| Formula | Symmetry | Functional | Electronic density of states near the Fermi level (within about 0.2 eV) [states/eV per atom] |
|---|---|---|---|
| PtIrSi | Pm, No. 6 | DFT (PBEsol) | 0.586 |